Computed values

atomic Cl adsorbed on α-cristobalite SiO2(101) with 4.9 NH2 per nm², θ = 0.61 nm⁻² by HSE06-D3//r²SCAN+rVV10 (remark: not checked against measurements; the surface is metastable, as it has a lower form) → E_ad (negative values indicate attraction to the surface) -0.82 eV, E_ads (vs. ½ Cl₂) 0.50 eV
Hacac on Rh(111), Hacac: acetylacetone (enol) by r²SCAN+rVV10//rev-vdW-DF2 (remark: the same calculation in rev-vdW-DF2 missed its lab check; the slab's lower magnetic state isn't used) → adsorption energy, with more negative values meaning stronger binding -2.06 eV, formation energy (gas-phase references: CH₄, H₂O, H₂) 3.96 eV
W(CO)6 adsorbed on amorphous HfO2 with 6.7 OH per nm², coverage 0.84 per nm², intact by ωB97M-V//r²SCAN+rVV10 (remark: not checked against measurements; one small patch, and a learned potential made the glass) → E_ad (negative values indicate attraction to the surface) -0.82 eV
N₂/Ru(101̄1) by rev-vdW-DF2 (remark: this method missed its lab check) → adsorption energy, with more negative values meaning stronger binding -0.94 eV, ΔE_form (ref. NH₃(g) and H₂(g)) 0.75 eV
Pt(MeCp)Me3 adsorbed on Si(110), with one H on each top Si atom, molecular adsorption, coverage 0.80 nm⁻² by r²SCAN+rVV10 (remark: not checked against measurements) → E_ad (negative values indicate attraction to the surface) -0.48 eV
CH₄ adsorbate on a fluorinated α-Al₂O₃(0001) slab, 15.3 bridging F atoms/nm², molecular adsorption, coverage 0.73 nm⁻² by RPA@PBEsol//r²SCAN+rVV10 (remark: not checked against measurements) → E_ad (negative values indicate attraction to the surface) -0.07 eV
BH3 adsorbed on Mo(110) precovered with 2.9 (CH3)3CN per nm², 1.75 nm² cell by r²SCAN+rVV10//rev-vdW-DF2 (remark: the same calculation in rev-vdW-DF2 missed its lab check on clean surfaces) → adsorption energy, with more negative values meaning stronger binding -3.11 eV
benzotriazole adsorbed on hydroxylated anatase TiO2(001), with 4.7 terminal OH per nm², molecular adsorption, coverage 0.78 nm⁻² by HSE06-D3//r²SCAN+rVV10 (remark: not checked against measurements; the real surface's reconstruction is left out) → E_ad (negative values indicate attraction to the surface) -1.17 eV
EtOH adsorbed on β-Si3N4(0001) with 6.0 NH2 and 6.0 NH per nm², molecular adsorption, coverage 0.67 nm⁻² by RPA@PBEsol//r²SCAN+rVV10 (remark: not checked against measurements) → E_ad (negative values indicate attraction to the surface) -0.42 eV